DFT-HSE06 gives WAg (1 0 0) (space group No. 67) (slab thickness = 7.9 Å) a calculated Eg of 0.00 eV.
DFT-PBEsol predicts that Ba₂AgSn₂ (space group No. 12) has a calculated Eg of 0.00 eV.
HSEsol+SOC predicts that CaRhZn₂ (space group No. 63) has a calculated Eg of 0.00 eV.
HSE03 predicts that the (100) surface of RbNbAsO5Cl (space group P4/nmm) (10.0 Å film) has a calculated Eg of 4.34 eV.
GW (G0W0 from HSE06) gives YCuOS (space group No. 129) a calculated Eg of 2.61 eV.
DFT-HSE06 predicts that the (101) surface of NbPd2Al3 (space group P4/mmm) (14.1 Å film) has a calculated Eg of 0.00 eV.
DFT-r2SCAN predicts that a slab model of the (110) surface of Sc₂CoGa (roughly 9 Å in thickness, outermost Ga sites occupied by Al) has a calculated Eg of 0.00 eV.
HISS+SOC predicts that the (010) surface of SrV2O6 (space group C2/m) (3.6 Å film) has a calculated Eg of 4.60 eV.
DFT-HSE06 gives the (010) surface of ScZr5N6 (space group C2/m) (4.8 Å film) a calculated Eg of 0.00 eV.
DFT-HSE06 gives the (111) surface of Na2PdH6 (space group Fm-3m) (12.5 Å film) a calculated Eg of 4.16 eV.
DFT-PBEsol predicts that Au₄Ag₅In (space group No. 12) has a calculated Eg of 0.00 eV.
DFT-HSE06 gives CaAuZn₃ (1 0 0) (space group No. 107) (slab thickness = 4.1 Å) a calculated Eg of 0.00 eV.
Measurements on bulk Ta2C (hexagonal L'3 type, P63/mmc) find a band gap of 0 eV (a metal, no gap). DFT-PBEsol predicts that the (11-20) surface of Ta2C (space group P-31m) (10.7 Å film) has a calculated Eg of 0.00 eV.
DFT-r2SCAN predicts that BaAsF (0 0 1) (space group No. 63) (slab thickness = 10.8 Å) has a calculated Eg of 0.00 eV.
DFT-HSE06 predicts that a slab model of the (112̄0) surface of potassium hexafluoroplatinate(V) (KPtF₆) (roughly 7 Å in thickness, outermost F sites occupied by Cl) has a calculated Eg of 0.00 eV.
DFT-PBEsol gives a slab model of the (110) surface of Pt₃Ag₇ (slab thickness ca. 9 Å, Miller indices {111} referred to the underlying cubic lattice) a calculated Eg of 0.00 eV.